crystal	system	functional	remark	average ICOHP of the F-Ti bonds for added F coordinated to 2 Ti [eV]	average covalent bond order ICOBI between F and Ti for newly added F bonded to 2 Ti
TiN(111), with a full layer of O in the places of the next N, after adsorbing 9.7 F per nm²	0.93 nm² cell	r2SCAN+rVV10	a rebuilt layer, which a real surface needn't reach; from a provisional projection	-3.23	0.40